First-principles data

Formula & Space group & Case & Method & Remark & Result \\
\hline
h-BN & P63/mmc & Co on B's site, in the growth that favours it most, with chemical potentials relative to the elements of 0 eV for Co and -1.77 eV for B & r²SCAN+rVV10 with HSE06 band edges & not converged with the cell's size; not checked against measurements & formation energy in the +1 charge state with the Fermi level at the valence band maximum 3.19 eV; formation energy in the 0 charge state with the Fermi level at the valence band maximum 4.78 eV; formation energy in the -1 charge state with the Fermi level at the valence band maximum 7.71 eV; formation energy in the -2 charge state with the Fermi level at the valence band maximum 12.89 eV; formation energy for E$_F$ in the middle of the band gap 4.78 eV \\
Si-doped wurtzite AlN with Si on 12.5% of cation sites and charge-compensating vacancies on 4.17% of cation sites & - & stress-free, one Al$_{40}$Si$_6$N$_{48}$ SQS, homogeneous ferroelectric reversal along the path through the layered-hexagonal nonpolar reference & r²SCAN+rVV10 & not checked against measurements & ΔE$_{sw}$ (switching barrier) 222.6 meV per formula unit; ΔE(reversed − initial), same dopant site occupancy 12.0 meV per formula unit; P$_s$ = ΔP/2 along the c axis 137.0 μC cm⁻² \\
reaction W(Cp)* → W(cyclo[CCHCHCHCH])* + H* on W(110) & - & - & rev-vdW-DF2 & this method missed its lab check & activation barrier relative to the adsorbed reactant 0.62 eV \\
Ir on Ta's site in amorphous Ta50N32O18 & - & mean over sites & PBEsol on r²SCAN geometries & not checked against measurements; a learned potential made the glass; some hops differ from the host atom's; sites were chosen for an easy hop of the host's atom & binding energy to a neighboring Ta vacancy (positive = attractive) 0.23 eV \\
the gas-phase reaction Rh(EtCp)(chd) + H2 → RhH(chd) + EtCpH & - & chd: 1,3-cyclohexadiene & r²SCAN-D4//PBE0-D3(BJ) & not checked against measurements & enthalpy of reaction at 298 K 241.3 kJ mol⁻¹ \\
amorphous Ga$_2$O$_3$ (a-Ga$_2$O$_3$) & - & O atom (bonded to 3 Ga; 2.92 Å from the defect) at interstitial H (charge -1; as H on metal; nearest metals Ga at 1.5 Å, Ga at 2.3 Å, Ga at 3.0 Å, Ga at 3.4 Å and Ga at 3.5 Å) & DFT (r2SCAN) & such values missed their lab check; a learned potential made the glass; usually not the lowest form at this charge; includes a lasting rearrangement of the glass & ¹⁷O NMR quadrupolar coupling parameter C_Q 4.04 MHz; EFG tensor asymmetry 0.41 \\
SiF/C49-TiSi$_2$(021) (Si-terminated, a < c < b) & - & - & optB88-vdW//rev-vdW-DF2 & the same calculation in rev-vdW-DF2 missed its lab check & formation energy relative to HF(g), SiH$_4$(g) and H$_2$(g) -1.68 eV \\
dissociative ionization of gas-phase InBr$_3$ by electron impact to give InBr$_2$⁺ + Br + 2e⁻ & - & - & B2GP-PLYP-D3(BJ)//ωB97X-D3(BJ) & not checked against measurements & reaction threshold energy from thermochemistry at 0 K 10.92 eV \\
the gas-phase dissociative ionization e⁻ + SiOCl → SiO⁺ + Cl + 2 e⁻ & - & - & CCSD(T)//ωB97X-D3(BJ) & not checked against measurements & reaction threshold energy from thermochemistry at 0 K 13.32 eV \\
ZrN (amorphous) & - & melt-and-quench method & r²SCAN on PBEsol geometries & a learned potential made the glass & approximate Zr contribution to the projected density of states at the Fermi level 85 %; approximate N contribution to the projected density of states at the Fermi level 15 % \\
clean (111) facet of Cu & - & reaction Ru(tmm)(CO)3 → Ru(tmm)(CO)2* + CO* (Ru(tmm)(CO)3 = tricarbonyl(trimethylenemethane)ruthenium) at a full inhibitor layer of butylphosphonic acid (bound by BuPO3H2 → PC4H10O3* + ½ H2; 5.4 per nm²), lateral cell area: 1.48 nm² & rev-vdW-DF2//r²SCAN+rVV10 & not checked against measurements; a product has no bond to the surface, and might desorb; a surface atom is drawn up, over an unknown barrier; the inhibitors move aside, over an unknown barrier & energy of the adsorbed products relative to the separated reactants 2.28 eV \\
gas-phase dissociative electron attachment e⁻ + BF3(NCMe) → BF2(NCMe) + F⁻ & - & NCMe: acetonitrile & CCSD(T)//ωB97X-D3(BJ) & not checked against measurements & reaction threshold energy from thermochemistry at 0 K 2.67 eV \\
Mo(110) with 5.4 Cl/nm² on the terrace & - & etch step *MoOCl + *Cl → MoOCl2(g) (the Mo is an adatom, and takes Cl from the terrace), lateral cell area of 1.12 nm² & r²SCAN+rVV10 & - & r(Mo-Cl) at the TS, bond formed 2.87 Å; Mo–Cl separation at the saddle point (shortest of 3 bonds broken in the reaction) 2.51 Å; Mo–Cl separation at the saddle point (longest of 3 bonds broken in the reaction) 3.90 Å; lower-bound estimate of the imaginary harmonic frequency at the transition state 117 cm-1 \\
rutile-structured TiO$_2$ & - & (111) film, 25% of the mismatch with MoO$_2$ accommodated elastically, space group C2/c & r²SCAN+rVV10 & not checked against measurements & E(strained) − E(stress-free) 7.2 meV per formula unit; mean in-plane stress σ$_∥$ (tension positive) 2.8 GPa; imposed in-plane lattice strain via the basal cell edge (+ = tensile) 1.44 %; in-plane lattice-mismatch strain via c (negative if compressive) -1.44 % \\
3C-CSi & F$\bar{4}$3m & Fe-for-Si substitution (Fe$_\text{Si}$), net charge +1, 1 unpaired e⁻, 1E20 defects/cc, free-carrier scattering omitted & HSE06 (partly with r²SCAN force constants) + T-matrix and Boltzmann transport & the same calculation in r2SCAN missed its lab check on dopants that give free carriers; leaves out scattering by the defect's spin or reorientation; may not be converged in the phonon mesh; from a small supercell, whose images affect the defect strongly & κ$_{lat}$ at 300 K with the defects modeled as pure mass disorder 337 W/mK \\
a-InGaZnO$_4$ cooled at a rate of 3 × 10¹² K/s & - & Zn atom (bonded to 4 O; 3.55 Å from the defect) at an O vacancy (charge 0; the missing O was bonded to 2 Ga and 1 Zn; nearest metals Ga at 1.4 Å, Zn at 1.4 Å, Ga at 2.1 Å, Zn at 3.5 Å and Zn at 3.6 Å) & HSE06 on r²SCAN geometries & such values missed their lab check; a learned potential made the glass & ⁶⁷Zn quadrupole coupling constant (C_Q) 27.0 MHz \\
CF2 adsorbed on Ir(111) & - & - & r²SCAN+rVV10//rev-vdW-DF2 & the same calculation in rev-vdW-DF2 missed its lab check & formation energy relative to HF(g), CH$_4$(g) and H$_2$(g) 1.84 eV \\
rutile SnO2 & P42/mnm & Os on Sn's site, charge +2, atom: O with 1 Os at 1.87 Å and 2 Sn at 2.25 Å, 1.9 Å from the defect & r²SCAN ΔSCF & such values missed their lab check & initial-state contribution to the O 1s core-level shift relative to the perfect crystal 2.15 eV \\
F_O in amorphous In-Ga oxide (In:Ga = 1:5) & - & O site originally coordinated by two Ga (1.82, 1.85 Å) and one In (2.13 Å), Fermi level at the CBM, referenced to ½F$_2$ and ½O$_2$ & hybrid DFT (HSE06) & a learned potential made the glass; not checked against measurements; one site in one model; includes a lasting rearrangement of the glass & E$_f$ (q = -1) 0.99 eV \\
B-O$_5$Ta$_2$ & C2/c & Ru-for-Ta substitution (Ru$_\text{Ta}$) & hybrid DFT (HSE06) & - & distance between Ru and its nearest neighbor O in the 0 charge state 1.80 Å; Ru off-site displacement, q = 0 0.11 Å; distance between Ru and its nearest neighbor O in the -1 charge state 1.82 Å; Ru off-site displacement, q = -1 0.13 Å; distance between Ru and its nearest neighbor O in the -2 charge state 1.94 Å; Ru off-site displacement, q = -2 0.19 Å \\
gas-phase reaction Li(acnac) → Li + acnac & - & acnac: 4-methylamino-3-penten-2-onato & a collision-limit estimate on r²SCAN-D4//PBE0-D3(BJ) & not checked against measurements & upper limit of log10 k∞ (k∞ in s⁻¹) at 200 °C -28.7; upper limit of log10 k∞ (k∞ in s⁻¹) at 300 °C -20.7; upper limit of log10 k∞ (k∞ in s⁻¹) at 400 °C -15.1 \\
Ca adatom on a free-standing 1H-WS$_2$ monolayer with a V_S2 column vacancy (top and bottom S of the same column missing) & - & - & RPBE on r²SCAN+rVV10 geometries & not checked against measurements & activation energy for penetration of the sheet from the site where it lands 7.57 eV \\
AlCTa$_2$ MAX phase & - & (0001) single crystal, in-plane transport perpendicular to [11$\bar{2}$0], fully diffuse surface scattering (p = 0) & r²SCAN + a Boltzmann size-effect model & not checked against measurements; its bulk resistivity comes from a calculation that missed its lab check & film resistivity ρ at t = 5 nm, T = 295 K 13.9 uOhm cm; film resistivity ρ at t = 10 nm, T = 295 K 11.8 uOhm cm; film resistivity ρ at t = 20 nm, T = 295 K 10.7 uOhm cm \\
In-Ga-Zn oxide (amorphous, 5:1:6 metal atomic ratio) & - & O atom (bonded to 3 In and 1 Zn; to 3 In without the defect; 2.72 Å from the defect) at an O vacancy holding one H (charge -1; as H on metal; the missing O was bonded to 3 In; nearest metals In at 1.9 Å, In at 2.2 Å, In at 2.4 Å, In at 2.5 Å and Ga at 3.6 Å) & HSE06 on r²SCAN geometries & such values missed their lab check; a learned potential made the glass; it may ionize in a larger cell; metals trap two of the electrons, and in HSE06 such forms are almost never as stable as charge +1; includes a lasting rearrangement of the glass & ¹⁷O NMR quadrupolar coupling parameter C_Q 1.96 MHz \\
amorphous HfO$_2$ with 6.7 OH/nm² & - & reaction Ru(tmm)(CO)3 → Ru(tmm)(CO)2* + CO (Ru(tmm)(CO)3 = tricarbonyl(trimethylenemethane)ruthenium) at a full inhibitor layer of butylphosphonic acid (bound by BuPO3H2 + OH* → PC4H10O3* + H2O; 3.3 per nm²), less one molecule per cell,, 1.19 nm² slab cell, gas phase at 10 Pa & transition-state theory on ωB97M-V//r²SCAN+rVV10 & not checked against measurements; an unconfirmed saddle; one patch of a glass that a learned potential made; with estimated vibrations & log10 of the net rate per site in s⁻¹ at 150 °C, ignoring competing reactions -15.9; log10 of the net rate per site in s⁻¹ at 250 °C, ignoring competing reactions -12.9; log10 of the net rate per site in s⁻¹ at 350 °C, ignoring competing reactions -10.9 \\
In-Ga-Zn oxide (amorphous, 2:1:1 metal atomic ratio) & - & O atom (bonded to 1 In, 1 Ga and 1 Zn; 3.58 Å from the defect) at an O vacancy (charge 0; the missing O was bonded to 2 In and 2 Zn; nearest metals Zn at 1.6 Å, Zn at 1.9 Å, In at 2.1 Å, In at 2.5 Å and Ga at 3.4 Å) & DFT (r2SCAN) & such values missed their lab check; a learned potential made the glass & ¹⁷O NMR quadrupolar coupling parameter C_Q 5.33 MHz; EFG tensor asymmetry 0.55 \\
amorphous In-Ga-Zn oxide (In:Ga:Zn = 1:1:2) & - & In atom (with a share of the trapped electrons; neighbours O at 2.12, 2.20, 2.26, 2.28 and 2.32 Å; nearest metal Ga at 2.93 Å; 3.22 Å from the defect) at interstitial H (charge -1; as a hydroxyl; nearest metals Zn at 2.3 Å, In at 2.5 Å, In at 2.8 Å, Zn at 2.8 Å and Ga at 3.1 Å) & DFT (r2SCAN) & such values missed their lab check, which had only other elements; a learned potential made the glass; it may ionize in a larger cell; metals trap two of the electrons, and in HSE06 such forms are almost never as stable as charge +1; includes a lasting rearrangement of the glass & ¹¹⁵In quadrupole coupling C_Q (eQV_zz/h) 93 MHz; EFG tensor asymmetry 0.55 \\
the reaction IrF6(g) + 5/2 SiH3Cl(g) → IrSi(s) + 3/2 SiF4(g) + 5/2 H2(g) + 5/2 HCl(g) & - & - & ωB97M-V with measured sublimation enthalpies and rev-vdW-DF2's formation energy of the solid & this method missed its lab check & ΔH$_r$ at 298 K -15.12 eV \\
otherwise Cl-covered Si(001)-2×1 with rebonded SB steps & - & reaction H* + H* → H2(g) (recombinative desorption) at two neighbouring rebonded atoms at a step's foot (Ge-H and Ge-H), 4.73 nm² cell & transition-state theory on HSE06-D3(BJ)//r²SCAN+rVV10 & r2SCAN+rVV10 missed its lab check on barriers; a state with two lone dangling bonds may have a lower, spin-polarized form & log₁₀ of the first-order rate constant for barrier crossing at 400 °C, in s⁻¹ 1.9; log₁₀ of the first-order rate constant for barrier crossing at 600 °C, in s⁻¹ 4.7; log₁₀ of the first-order rate constant for barrier crossing at 800 °C, in s⁻¹ 6.6; log₁₀ of the first-order rate constant for barrier crossing at 1000 °C, in s⁻¹ 7.8 \\
amorphous GaZnO_x (Ga/Zn = 1/2) & - & O atom (bonded to 1 Ga and 2 Zn; 3.60 Å from the defect) at an O vacancy holding one H (charge -1; as H on metal; the missing O was bonded to 2 Ga and 2 Zn; nearest metals Ga at 1.8 Å, Zn at 2.6 Å, Zn at 2.8 Å, Zn at 3.3 Å and Zn at 3.4 Å) & DFT (r2SCAN) & such values missed their lab check; a learned potential made the glass; metals trap two of the electrons, and in HSE06 such forms are almost never as stable as charge +1; includes a lasting rearrangement of the glass & ¹⁷O NMR quadrupolar coupling parameter C_Q 5.55 MHz; EFG tensor asymmetry 0.45 \\
β-Si$_3$N$_4$(0001) surface terminated with 6.0 OH nm⁻² and 6.0 NH nm⁻² & - & reaction O-H* + Ru(EtCp)2 → O-Ru(EtCp)* + EtCpH (Ru(EtCp)2 = bis(ethylcyclopentadienyl)ruthenium) at a full inhibitor layer of bis(dimethylamino)dimethylsilane (bound by SiMe2(NMe2)2 + H* → SiC4H12N* + C2H7N; 2.0 per nm²), less one molecule per cell,, lateral cell area: 1.50 nm² & HSE06-D3(BJ)//r²SCAN+rVV10 & not checked against measurements; from a constrained structure, not a true saddle; the slab has a lower form & apparent activation energy relative to the separated reactants 0.29 eV; surface reaction barrier starting from the adsorbed state 1.50 eV; ΔE$_{TS}$ = E$_{TS}$(with inhibitor) − E$_{TS}$(without inhibitor), best site on each surface -0.69 eV \\
defect complex of an oxygen vacancy and an added fluorine atom near the a-Al$_2$O$_3$/a-InGaZnO$_4$ heterointerface & - & 1.6 Å deep in a-InGaZnO$_4$, measured from interface 2 & HISS & one site in one model; not checked against measurements & binding energy of F relative to a free F atom (positive if bound), Fermi level at the CBM of amorphous InGaZnO$_4$ 5.09 eV \\